When the short-circuited TiN(111)/Pca2_1-Hf0.5Zr0.5O2(001)/TiN(111) heterostructure with each electrode terminated by its Ti plane (8 cation layers thick, ordered alloy, rock-salt TiN strained to match the film, abrupt interfaces, single domain, polarization referenced to cubic fluorite, 1/2 extra F per outermost cation at the top interface, polarization pointing away from that interface) is calculated with r2SCAN+rVV10 (remark: the same calculation in HSE06 missed its lab check), the electron injection barrier at the electrode from which the polarization points away is 0.65 eV and the electron Schottky barrier height with polarization pointing toward the interface is 0.39 eV.

We ran HSE06 hybrid DFT on Cl on O's site in amorphous Ga-Zn oxide (Ga:Zn = 2:1) (mean over sites) (remark: a learned potential made the glass; not checked against measurements; some of its traps are shallow in r2SCAN, and may ionise in a larger cell) and found that its (+/-) thermodynamic transition level below the conduction band edge is -0.13 eV.